Formula & Case & Theory & Remark & Formation energy of the initial state from the neutral site and gas-phase HF [eV] & E_TS − E(site⁰) − E(HF, gas) [eV] & E_FS − E(site⁰) − E(HF, gas) [eV] \\
\hline
near-interfacial V_O in model 2 of an amorphous HfO2/SiO2 bilayer, both layers amorphous & 5.3 Å into the amorphous SiO2 from interface 1, total charge 0, reaction: Si-Si + HF → Si-F + H-Si & RPBE & one path at one site in one model; not checked against measurements & 0.13 & 1.33 & -1.55 \\